Simulation summary

Within HSE06 ΔSCF on r²SCAN+rVV10 geometries, an O atom (bonded to C, and to Hf of the surface; accepting an H bond from O) of intact adsorbed acetylacetone (enol) on fluorinated monoclinic HfO2(001), with 7.6 bridging F per nm² (coverage 0.95 per nm²) (remark: not checked against measurements; one of several forms of this termination; the surface is metastable, as it has a lower form) is found to have an O 1s binding energy shift relative to O bonded to C in gas-phase acetylacetone of 1.12 eV. Within DFT (r2SCAN), an O vacancy near the interface of amorphous Al2O3 on the (001) surface of bixbyite In2O3 (z = 4.0 Å into a-Al2O3 (z = 0 at interface 1), bonding neighbors: 3 Al) (remark: one site in one model; one charge is only metastable; the same calculation in HSE06 missed its lab check) is found to have a +1/0 transition level above the VBM of bixbyite In2O3 of 2.38 eV. Within HSE06 on r²SCAN geometries, a Ga atom (bonded to 4 O; to 5 O without the defect; 2.12 Å from the defect) at an O vacancy (charge +2; the missing O was bonded to 1 In and 2 Ga; nearest metals Ga at 2.1 Å, In at 2.2 Å, Ga at 2.6 Å, Ga at 2.8 Å and In at 3.6 Å) in amorphous oxide of In and Ga in the atomic ratio 2:1 (remark: such values missed their lab check; a learned potential made the glass; includes a lasting rearrangement of the glass) is found to have a nuclear quadrupole coupling constant C_Q of ⁷¹Ga of 37.7 MHz. heavily Mg-doped InAlP2 (P-4m2) with 3.12% substitution on the In sublattice (3.4×10²⁰ cm⁻³) (ordered alloy, periodically repeated neutral dopants, lattice constants fixed at the undoped r2SCAN values, no SOC) was studied in LAK on r²SCAN geometries (remark: the same calculation in HSE06 missed its lab check), where its optical effective mass of the undoped host at the same hole concentration in the rigid-band approximation equals 0.636 mₑ and its rigid-band unscreened plasma energy of the pristine host at equal hole density equals 0.859 eV. The Rh_{Ga} defect in monoclinic Ga2O3 (charge +1, spin 1/2, on the Ga site with 6 O at a mean 2.00 Å, about Cs symmetry, nucleus: O with 2 Ga at 1.88 Å and 1 Rh at 1.93 Å, 1.93 Å from the atom with the most spin) was studied in DD-PBE0 on HSE06 geometries, where its ¹⁷O hyperfine coupling (Axx + Ayy + Azz)/3 equals -18.5 MHz, its anisotropic ¹⁷O hyperfine coupling constant b (A∥ = a + 2b) equals -26.3 MHz, its ¹⁷O nuclear quadrupole coupling e²Qq/h equals 4.61 MHz and its integrated spin magnetization in the atom's Voronoi volume equals 0.151 electrons. Within HSE06+D3(BJ) + transition-state theory with a kT/h prefactor, an Hf2=O• dangling bond near the a-HfO2/1L MoS2 interface (1.4 Å into the amorphous HfO2 from interface 2, total charge 0, reaction: O-H + H′2 → O-H′ + HH′) (remark: one path at one site in one model; not checked against measurements) is found to have a base-10 logarithm of the zero-point-corrected forward rate in s⁻¹ at 125 °C of -2.8, a base-10 logarithm of the zero-point-corrected forward rate in s⁻¹ at 400 °C of 3.8, a log10 of the ZPE-corrected reverse rate constant in s⁻¹ at 125 °C of -3.2 and a log10 of the ZPE-corrected reverse rate constant in s⁻¹ at 400 °C of 3.6. Within r²SCAN+rVV10, polar orthorhombic (Pca21) Hf0.5Zr0.5O2 with uncompensated vacancies on 1.56% of the O sites ((111) film at 0% biaxial strain, one quasi-random Hf16Zr16O63 cell, uniform polarization reversal with the polar and spacer layers swapping roles) (remark: not checked against measurements) is found to have an energy barrier to polarisation reversal, ΔEb of 61.1 meV per formula unit, an E_reversed − E_initial (dopants fixed in place) of 8.3 meV per formula unit, a Ps = ΔP/2 along the c axis of 54.2 μC/cm2 and an out-of-plane Ps of 31.7 μC/cm2. amorphous In2O3 (in cells of 150 atoms) was studied in DD-PBE0 (remark: a learned potential made the glass), where its optical dielectric constant equals 4.20.